Simulation summary

monoclinic gallia, C_O-Ti_Ga associate, charge -1, at a 4-fold site of O and a 6-fold site of Ga, C1 symmetry, local vibrational mode: the only one; PBEsol at r2SCAN's lattice (remark: its lab check passed, but had no case like this); harmonic vibrational frequency: 907 cm⁻¹
otherwise H-covered Si(110), band of the bend of GeH bonded to Ge and two Si (2 modes per cell) at the reacting site after the step Si2H6(g) → Si2H5* + H* (at two bonded surface atoms (bare Ge and bare Ge)), 1.3 nm² cell; rev-vdW-DF2 (remark: the product may have lower forms); intensity-weighted mean harmonic frequency: 556 cm⁻¹
OH/H-terminated Ge(100)-(2×1) (one of each per dimer, all OH on the same side of the dimer row), band of the skeletal bend at Mo bonded to Cl and three O (mixed with the skeletal bend at Ge bonded to three Ge and O; the lower in wavenumber of 2 such; one mode per cell) at the reacting site after the step O-H* + MoO2Cl2 → O-MoO2Cl* + HCl, 1.3 nm² supercell; rev-vdW-DF2 (remark: the product may have lower forms); harmonic frequency: 297 cm⁻¹
amorphous SiO2 surface carrying 4.1 × 10¹⁴ OH/cm², band of the antisymmetric deformation of CH3 bonded to N (the lower in wavenumber of 2 such; 2 modes per cell) at the reacting site after the step O-H* + O-Hf(NEtMe)3* → (O)2Hf(NEtMe)2* + HNEtMe (earlier: Hf(NEtMe)4 binds at O-H and loses NEtMe as HNEtMe), 1.5 nm² supercell; rev-vdW-DF2 (remark: such values missed their lab check in r2SCAN+rVV10; one small patch, and a learned potential made the glass; the product may have lower forms); intensity-weighted mean harmonic frequency: 1414 cm⁻¹
clean Si0.5Ge0.5(001)-2×1, band of the rock of GeH3 bonded to Si (mixed with the motion of the slab's own bonds; 2 modes per cell) at the reacting site after the step GeH4(g) → GeH3* + H* (at the two atoms of one dimer (bare Si and bare Si)), 2.5 nm² supercell; r2SCAN+rVV10 (remark: the product may have lower forms); intensity-weighted mean harmonic frequency: 467 cm⁻¹; harmonic vibrational frequency upon H-to-D isotopic substitution: 381 cm⁻¹
monoclinic IGZO (P2/m), Si_Ga-Si_Ga associate, Ga and Zn ordered in rows, charge +2, Ci but nearly C2h symmetry, local vibrational mode: the 4th highest of 8; r2SCAN (remark: its lab check passed, but had no case like this); harmonic vibrational frequency: 851 cm⁻¹; harmonic vibrational wavenumber with ³⁰Si substituted for ²⁸Si at both Si atoms of the defect: 842 cm⁻¹
4H-silicon carbide (P63mc), C_i-O_i associate, 4H polytype, charge 0, C1 symmetry, local vibrational mode: the 2nd highest of 6; r2SCAN; harmonic vibrational frequency: 1078 cm⁻¹; vibrational frequency in the harmonic approximation with the defect's C labelled as ¹³C rather than ¹²C: 1069 cm⁻¹; ω_harm (¹⁶O→¹⁸O at defect O): 1069 cm⁻¹; ω_harm (one ¹²C → ¹³C, 1.48 Å from defect O): 1062 cm⁻¹
gaseous CoF2Cl, name: chlorodifluorocobalt; ωB97X-D3(BJ); ω_1 (harmonic, 6 modes in ascending order): 129 cm⁻¹; ω_2 (harmonic, 6 modes in ascending order): 147 cm⁻¹; ω_3 (harmonic, 6 modes in ascending order): 162 cm⁻¹; ω_4 (harmonic, 6 modes in ascending order): 445 cm⁻¹; ω_5 (harmonic, 6 modes in ascending order): 690 cm⁻¹; ω_6 (harmonic, 6 modes in ascending order): 743 cm⁻¹
(0001)-oriented α-Al2O3 with a hydroxylated surface (15.3 bridging OH sites/nm²), band of the bend of CH bonded to two C and Hf (the 7th highest in wavenumber of 8 such; one mode per cell) at the reacting site after the step O-H* + Hf(MeCp)2Me(OMe) → O-Hf(MeCp)2(OMe)* + CH4, 1.4 nm² supercell; r2SCAN+rVV10 (remark: such values missed their lab check in r2SCAN+rVV10; the product may have lower forms); harmonic frequency: 831 cm⁻¹; harmonic vibrational frequency upon H-to-D isotopic substitution: 644 cm⁻¹
monoclinic hafnium dioxide (P21/c), C_O-N_O associate, charge +1, at a 3-fold site of O, C1 symmetry, local vibrational mode: the only one, mainly a stretch of N-C; RPBE at r2SCAN's lattice (remark: its lab check passed, but had no case like this); harmonic vibrational frequency: 1442 cm⁻¹
2H-tungsten diselenide, H_i center, 2H polytype, at the measured lattice, charge +1, D3h symmetry, local vibrational mode: the 2nd highest of 2; r2SCAN; harmonic vibrational frequency: 791 cm⁻¹; harmonic vibrational frequency of the deuterated defect (H → D): 562 cm⁻¹
β-Si3N4(0001) with NH2 and NH coverages of 6.0 and 6.0 nm⁻², band of the N-H stretch of hydrogen-bonded NH2 bonded to Hf and Si (one mode per cell) at the reacting site after the step N-HfCl3* + NH3 → N-HfCl2(NH2)* + HCl (earlier: HfCl4 binds at N-H and loses Cl as HCl), 1.5 nm² supercell; rev-vdW-DF2 (remark: such values missed their lab check in r2SCAN+rVV10; the product may have lower forms); harmonic frequency: 3079 cm⁻¹
wurtzite ZnO (P63mc), C on O's site, charge -1, Cs symmetry, local vibrational mode: the 3rd highest of 3; RPBE at r2SCAN's lattice (remark: its lab check passed, but had no case like this; may lie within the host's longitudinal optical band); harmonic vibrational frequency: 593 cm⁻¹
gaseous TaOI⁺, doublet, cation of: iodooxotantalum; ωB97X-D3(BJ); ω_1 (harmonic, 3 modes in ascending order): 192 cm⁻¹; ω_2 (harmonic, 3 modes in ascending order): 271 cm⁻¹; ω_3 (harmonic, 3 modes in ascending order): 1101 cm⁻¹
gaseous GaFBr⁻, singlet, anion of: bromofluorogallium; ωB97X-D3(BJ); ω_1 (harmonic, 3 modes in ascending order): 126 cm⁻¹; ω_2 (harmonic, 3 modes in ascending order): 188 cm⁻¹; ω_3 (harmonic, 3 modes in ascending order): 511 cm⁻¹
AlN(10-10) with NH2 and H coadsorbed one per site on all first-layer Al and N atoms respectively, band of the rock of NH2 bonded to Al (mixed with the Al-N stretch of NH2 bonded to Al; motion of the slab's own bonds; 4 modes per cell) at the reacting site before the step N-H* + Hf(NEtMe)4 → N-Hf(NEtMe)3* + HNEtMe, 0.9 nm² supercell; r2SCAN+rVV10 (remark: less sure, as it couples to atoms that were held); intensity-weighted mean harmonic frequency: 732 cm⁻¹; harmonic vibrational frequency upon H-to-D isotopic substitution: 586 cm⁻¹